lutetium iridium boride (LuIr4B4) (space group P4_2/nmc) by DFT (r2SCAN) → volumetric mass density 15.44 g/cm³, energy above the convex hull of competing phases 52 meV/atom, energy of cohesion 6.92 eV/atom, density of states at the Fermi energy 0.37 per eV per atom
neptunium selenide (NpSe2) (space group Cmcm) by DFT (r2SCAN) → volumetric mass density 8.53 g/cm³, energy above the convex hull of competing phases -20 meV/atom, energy of cohesion 4.82 eV/atom, density of states at the Fermi energy 0.57 per eV per atom
magnesium cobalt hydride (Mg2CoH5) (space group Cmcm) by DFT (r2SCAN) → volumetric mass density 2.93 g/cm³, energy of cohesion 2.77 eV/atom; vs expt.: Mg2CoH5 (P4/nmm): density 2.882 g/cm³
M'-EuTaO4 by DFT (r2SCAN) → volumetric mass density 8.65 g/cm³, energy above the convex hull of competing phases -45 meV/atom, energy of cohesion 6.84 eV/atom
WB3P5 (space group R3m) by DFT (r2SCAN) → volumetric mass density 5.19 g/cm³, energy of cohesion 5.26 eV/atom
MgNiCl4 (space group R-3m) by r²SCAN+U → volumetric mass density 2.81 g/cm³, energy above the convex hull of competing phases 7 meV/atom
niobium osmium silicide (NbOsSi) (space group Ima2) by DFT-PBE → volumetric mass density 11.49 g/cm³, energy above the convex hull of competing phases 18 meV/atom, energy of cohesion 7.21 eV/atom, density of states at the Fermi energy 0.55 per eV per atom
brucite-type Mn(OH)2 by r²SCAN+rVV10 → volumetric mass density 3.41 g/cm³, energy above the convex hull of competing phases 3 meV/atom, energy of cohesion 4.18 eV/atom; vs expt.: density 3.25 g/cm³ (pyrochroite)
rubidium gold sulfide (Rb5Au3S4) (space group C2) by DFT-PBEsol → volumetric mass density 4.49 g/cm³
Cr3V3O10 (space group P-1) by r²SCAN+U → volumetric mass density 4.82 g/cm³, energy above the convex hull of competing phases 17 meV/atom
Cu2SiTe3 (space group C222) by DFT (r2SCAN) → volumetric mass density 5.74 g/cm³, energy of cohesion 3.30 eV/atom, density of states at the Fermi energy 0.032 per eV per atom; vs expt.: Cu2SiTe3 (cubic): density 5.47 g/cm³ (possibly tetragonal)
manganese rhodium iridium nitride (Mn6RhIrN) (space group Pmmm) by DFT (r2SCAN) → volumetric mass density 9.17 g/cm³, energy of cohesion 4.49 eV/atom, density of states at the Fermi energy 0.52 per eV per atom
yttrium iron nickel boride (Y2Fe5Ni3B2) (space group P6mm) by DFT (r2SCAN) → volumetric mass density 7.03 g/cm³, energy above the convex hull of competing phases 21 meV/atom, energy of cohesion 5.11 eV/atom, density of states at the Fermi energy 0.39 per eV per atom
ZrH3(BH4) (space group P-43m) by r²SCAN+D4 → volumetric mass density 2.77 g/cm³, energy above the convex hull of competing phases 386 meV/atom
bismuth iron oxide (BiFeO4) (space group P2_12_12) by r²SCAN+U → volumetric mass density 7.65 g/cm³, energy above the convex hull of competing phases 49 meV/atom
Li6Si2O7 (space group P-421m) by DFT (r2SCAN) → volumetric mass density 2.44 g/cm³, energy above the convex hull of competing phases 16 meV/atom, energy of cohesion 5.19 eV/atom
scandium vanadium iridium boride (Sc2VIr5B2) (space group P4/mbm) by DFT (r2SCAN) → volumetric mass density 13.87 g/cm³, energy above the convex hull of competing phases 20 meV/atom, energy of cohesion 6.93 eV/atom, density of states at the Fermi energy 0.24 per eV per atom
Cu7PbSn (space group P4/nmm) by DFT-PBE → volumetric mass density 8.81 g/cm³, energy above the convex hull of competing phases 35 meV/atom, energy of cohesion 3.39 eV/atom, density of states at the Fermi energy 0.34 per eV per atom
manganese titanium technetium oxide (Mn2TiTcO6) (space group P-1) by r²SCAN+U → volumetric mass density 5.29 g/cm³, energy above the convex hull of competing phases 9 meV/atom
Mn3CN (space group Cmcm) by DFT (r2SCAN) → volumetric mass density 6.03 g/cm³, energy of cohesion 4.67 eV/atom, density of states at the Fermi energy 0.355 per eV per atom
cesium titanium iodide (Cs2TiI6) (space group P-3m1) by rev-vdW-DF2 → volumetric mass density 4.87 g/cm³, energy above the convex hull of competing phases 20 meV/atom
sodium chromium selenide (NaCr5Se8) (space group C2/m) by DFT (r2SCAN) → volumetric mass density 5.20 g/cm³, energy above the convex hull of competing phases 80 meV/atom, energy of cohesion 3.60 eV/atom, density of states at the Fermi energy 0.31 per eV per atom
Ba3(CN2)2Te (space group P-3m1) by DFT (r2SCAN) → volumetric mass density 4.14 g/cm³, energy above the convex hull of competing phases 48 meV/atom, energy of cohesion 5.40 eV/atom
manganese technetium oxide (MnTcO3) (space group P-1) by r²SCAN+U → volumetric mass density 5.94 g/cm³